Calculations on Ru(CH2C(CH)CH2)(CO)3 adsorbed on Ru(0001) precovered with 12.6 O per nm² (simulation cell of 1.59 nm² in the surface plane) with optB88-vdW//rev-vdW-DF2 (remark: the same calculation in rev-vdW-DF2 missed its lab check on clean surfaces; a ligand is bound by another atom than usual) yield a change in adsorption energy from the clean surface (positive if weaker) of 3.95 eV. With HSE06-D3(BJ)//r2SCAN+rVV10, we obtain for the reaction Si-H* + Ru(EtCp)(dmpd) → Si-Ru(EtCp)* + Hdmpd (ligand exchange on a hydrogen-ended surface; dmpd = 2,4-dimethylpentadienyl) on Si(100)-(2×1):H, one H per surface dimer atom (1.18 nm² slab cell) (remark: not checked against measurements) an activation barrier (from the adsorbed state) of 1.37 eV, a transition-state energy (relative to the separated reactants) of 0.63 eV, a reverse barrier (from the adsorbed products) of 1.45 eV and an overall barrier (largest rise from any state to a later one, desorption included) of 1.59 eV. Calculations on Ti(CH3)Cp2 adsorbed on Al-terminated Al3Ti(110) with rev-vdW-DF2 (remark: this method missed its lab check) yield a formation energy (against Ti(s), CH4(g) and H2(g)) of 9.89 eV. Calculations on a slab model of the orthorhombic Pca21 HfO$_2$ (011) surface (free-standing, 8 cation layers) (polar axis ∥ c, biaxial strain ε = -3%, uncapped) with r2SCAN+rVV10 (remark: not checked against measurements; it may have no barrier to the lower form; only metastable) yield an effective coordination number in cation layer 7 (counted from the polarization's positive face) of 6.4 and an effective coordination number in cation layer 8 (counted from the polarization's positive face) of 5.3. Calculations on the reaction SiO* → O* + Si* on Si-terminated hexagonal MoSi2(10-11) with RPBE//rev-vdW-DF2 (remark: not checked against measurements) yield a reaction energy (each species adsorbed separately) of -0.44 eV. Calculations on substitutional Be on the C site in 4H-carborundum (quasi-cubic C site, spin moment 3 μB in charge state +1 and 2 μB in charge state 0) with r2SCAN + one-dimensional multiphonon theory with HSE06 coupling (remark: one charge is never the lowest (negative U); the same atoms are lower as another defect; the spin is unsure; such values missed their lab check badly, and real capture can be far faster) yield a direct multiphonon capture cross-section at 300 K (hole capture at charge 0) of 3.2e-16 cm². Calculations on V_O–S complex near the a-Al$_2$O$_3$/a-InGaZnO$_4$ interface (distance from interface 1 into the amorphous InGaZnO$_4$: 6.4 Å) with TASK (remark: one site in one model; one charge is only metastable; the glass itself may hold the carrier; its depth differs with its charge; the same calculation in HSE06 missed its lab check) yield a transition level above valence band of amorphous InGaZnO4 (+3/+2) of -0.11 eV. With LAK on r2SCAN geometries, we obtain for β-Ga2O3 (C2/m) with I on 2.78% of the O sites (1.6×10²¹ cm⁻³) (periodic array of neutral dopants, site beside 3 Ga (1 of them tetrahedral), at the undoped r2SCAN lattice, no spin-orbit coupling) (remark: the same calculation in HSE06 missed its lab check; forms that distort the whole host were lower) a calculated change in the band gap (undoped host with as many electrons in jellium) of -0.009 eV, a rise of the absorption edge (undoped host with as many electrons in jellium) of 1.345 eV, an optical effective mass (undoped host with as many electrons in jellium) of 0.482 m_e and a unscreened plasma energy (undoped host with as many electrons in jellium) of 2.13 eV. Calculations on an O atom (bonded to 2 In, 1 Ga and 1 Zn; 2.91 Å from the defect) at an O vacancy (charge 0; the missing O was bonded to 1 In, 1 Ga and 1 Zn; nearest metals Zn at 1.6 Å, Ga at 1.9 Å, In at 1.9 Å, Ga at 2.6 Å and Ga at 3.0 Å) in amorphous InGaZnO4 with r²SCAN (remark: not checked against measurements; a learned potential made the glass; with the core hole its sign may differ) yield an initial-state O 1s binding-energy shift (relative to its element's mean in the defect-free film) of 0.22 eV and an initial-state O 1s binding-energy shift (relative to the same atom without the defect) of -0.13 eV. Calculations on Ti adatom on a free-standing 1H-MoSe$_2$ monolayer containing a single top-layer Se vacancy (TS for passing through the sheet) with r2SCAN+rVV10 yield a deformation energy of the sheet of 4.60 eV. Calculations on the isolated neutral H–Ru diatomic system (lowest-lying state found, taken as positive with the positive pole at Ru) with scalar-relativistic r2SCAN yield a dipole moment (0.25 Å apart) of 0.37 D, a dipole moment (0.3 Å apart) of 0.26 D, a dipole moment (0.35 Å apart) of 0.31 D, a dipole moment (0.4 Å apart) of 0.35 D, a dipole moment (0.45 Å apart) of 0.39 D and a dipole moment (0.5 Å apart) of 0.43 D. Calculations on N_O in amorphous In-Ga-Zn-O (In:Ga:Zn = 2:1:2) (charge +1, as N bonded to an O, with O bonded to Ga at 2.14 Å, In at 2.28 Å, In at 2.34 Å, and N bonded to Zn at 1.94 Å, Ga at 1.95 Å, Zn at 1.97 Å) with r²SCAN (remark: a learned potential made the glass) yield a O-N bond length of 1.514 Å, a highest harmonic wavenumber of the defect's atoms, with the host held of 793 cm-1, a Bader charge of that O of -0.91 e and a Bader charge of that N of -0.88 e. Calculations on single Mo atom on freestanding 1T-HfS$_2$ monolayer with one S vacancy in the top S layer (at its adsorption site for approach from above) with r2SCAN+rVV10 (remark: this method missed its lab check) yield a height above the sheet's mid-plane of 2.05 Å. With r2SCAN+rVV10, we obtain for polar o-HfO$_2$ with 6.25% of the cations replaced by Ti ((111) film, 0% biaxial strain, Hf$_{30}$Ti$_2$O$_{64}$ SQS cell, homogeneous polarization switching via Pbcm with O crossing the cation planes) a mean travel of the anions relative to the cations of 0.691 Å and an effective charge of an anion over its travel of -2.04 e. With harmonic transition-state theory on r2SCAN+rVV10//rev-vdW-DF2, we obtain for SiHI$_3$* decomposition to SiHI$_2$* + I* on the Si termination of C49-TiSi$_2$(021) in the a < c < b cell setting (remark: the same calculation in rev-vdW-DF2 missed its lab check on barriers; the saddle is mainly another motion than the bond's breaking) a log10 of the forward rate constant in s⁻¹ (200 °C) of 11.4, a log10 of the forward rate constant in s⁻¹ (300 °C) of 11.6, a log10 of the forward rate constant in s⁻¹ (400 °C) of 11.7 and a log10 of the reaction probability per collision from the gas (300 °C) of -1.1. Calculations on the reaction AlEt3 → AlEt2* + Et* (AlEt3 = triethylaluminium) at a full inhibitor layer of butanethiol (bound by BuSH → C4H9S* + ½ H2; 5.9 per nm²), less one molecule per cell, on bare Mo(110) slab (lateral cell area 1.54 nm², under 10 Pa of gas) with transition-state theory on rev-vdW-DF2//r2SCAN+rVV10 (remark: not checked against measurements; from a constrained structure, not a true saddle; the inhibitors move aside, over an unknown barrier; the top may be a constrained point on the way into the layer; with estimated vibrations) yield a log10 of the net rate per site in s⁻¹, ignoring competing reactions (150 °C) of -36.5, a log10 of the net rate per site in s⁻¹, ignoring competing reactions (250 °C) of -30.0 and a log10 of the net rate per site in s⁻¹, ignoring competing reactions (350 °C) of -25.5.